Simulation summary

## Hf₃InN₂ (space group #194)
DFT-r2SCAN results
interband ε2 (0.5 eV): 42
interband ε2 (0.75 eV): 35
interband ε2 (1 eV): 29
interband ε2 (1.25 eV): 30
interband ε2 (1.5 eV): 36
interband ε2 (2 eV): 29

## Pb₂Li₇ (space group #164)
DFT-r2SCAN results
interband ε2 (3 eV): 15
interband ε2 (5 eV): 4.6

## Hf6PdBi2 (space group P-62m)
DFT-r2SCAN results
interband ε2 (0.5 eV): 27
interband ε2 (0.75 eV): 28
interband ε2 (1 eV): 27
interband ε2 (1.25 eV): 30
interband ε2 (1.5 eV): 32
interband ε2 (2 eV): 20

## SnPdAs (space group #216)
DFT-r2SCAN results
interband ε2 (0.5 eV): 38
interband ε2 (0.75 eV): 5.2
interband ε2 (1 eV): 4.4
interband ε2 (1.25 eV): 13
interband ε2 (1.5 eV): 17
interband ε2 (2 eV): 24

## YCu3V4O12 (space group C2/m)
r2SCAN+U results
interband ε2 (0.5 eV): 5.5
interband ε2 (0.75 eV): 8.9
interband ε2 (1 eV): 8.7
interband ε2 (1.25 eV): 6.3
interband ε2 (1.5 eV): 5.7
interband ε2 (2 eV): 3.6

## Ni₆Ca₂As₅ (space group #139)
DFT-r2SCAN results
interband ε2 (0.5 eV): 59
interband ε2 (0.75 eV): 32
interband ε2 (1 eV): 24
interband ε2 (1.25 eV): 19
interband ε2 (1.5 eV): 18
interband ε2 (2 eV): 12

## Al₂Pt₄ZrHf (space group #187)
DFT-r2SCAN results
interband ε2 (0.5 eV): 24
interband ε2 (0.75 eV): 15
interband ε2 (1 eV): 8.1
interband ε2 (1.25 eV): 12
interband ε2 (1.5 eV): 16
interband ε2 (2 eV): 11

## AuCu₂Hf (space group #59)
DFT-r2SCAN results
interband ε2 (3 eV): 15
interband ε2 (5 eV): 11

## AgCu₄La₂Ge₃ (space group #115)
DFT-r2SCAN results
interband ε2 (3 eV): 12
interband ε2 (5 eV): 7.6

## Pd₆B (space group #15)
DFT-r2SCAN results
interband ε2 (3 eV): 9.9
interband ε2 (5 eV): 4.8

## ZnBa₂Ge₂ (space group #12)
DFT-r2SCAN results
interband ε2 (3 eV): 17
interband ε2 (5 eV): 5.8

## Nb₄Ti₂Ge₅ (space group #72)
DFT-r2SCAN results
interband ε2 (3 eV): 17
interband ε2 (5 eV): 13

## Rh₁₂Sc₂P₇ (space group #174)
DFT-r2SCAN results
interband ε2 (0.5 eV): 41
interband ε2 (0.75 eV): 29
interband ε2 (1 eV): 23
interband ε2 (1.25 eV): 21
interband ε2 (1.5 eV): 20
interband ε2 (2 eV): 20

## Mg15Zr (space group P-6m2)
DFT-r2SCAN results
interband ε2 (3 eV): 6.1
interband ε2 (5 eV): 1.1

## La2PdSb2 (space group P63mc)
r2SCAN+rVV10 results
interband ε2 (3 eV): 13
interband ε2 (5 eV): 9.1

## Sc₂Si (space group #129)
DFT-r2SCAN results
interband ε2 (0.5 eV): 25
interband ε2 (0.75 eV): 24
interband ε2 (1 eV): 15
interband ε2 (1.25 eV): 15
interband ε2 (1.5 eV): 19
interband ε2 (2 eV): 25

## TaHfMg (space group #67)
DFT-r2SCAN results
interband ε2 (3 eV): 13
interband ε2 (5 eV): 8.2

## CuRh₂Mg₃Y₃ (space group #189)
DFT-r2SCAN results
interband ε2 (3 eV): 10
interband ε2 (5 eV): 4.3

## Zr2CrCoIr2Al2 (space group P-4m2)
DFT-r2SCAN results
interband ε2 (3 eV): 18
interband ε2 (5 eV): 14

## AgInGaBi (space group F-43m)
DFT-r2SCAN results
interband ε2 (0.5 eV): 41
interband ε2 (0.75 eV): 99
interband ε2 (1 eV): 130
interband ε2 (1.25 eV): 84
interband ε2 (1.5 eV): 87
interband ε2 (2 eV): 42

## Pd₂LuEu (space group #123)
DFT-r2SCAN results
interband ε2 (0.5 eV): 49
interband ε2 (0.75 eV): 40
interband ε2 (1 eV): 23
interband ε2 (1.25 eV): 23
interband ε2 (1.5 eV): 19
interband ε2 (2 eV): 13

## Zn₄CuMg (space group #51)
DFT-r2SCAN results
interband ε2 (3 eV): 12
interband ε2 (5 eV): 2.9

## In₉Zr₂ (space group #164)
DFT-r2SCAN results
interband ε2 (0.5 eV): 64
interband ε2 (0.75 eV): 51
interband ε2 (1 eV): 37
interband ε2 (1.25 eV): 34
interband ε2 (1.5 eV): 37
interband ε2 (2 eV): 30

## Sn₄AuPd₃Y₂ (space group #115)
DFT-r2SCAN results
interband ε2 (3 eV): 11
interband ε2 (5 eV): 7.1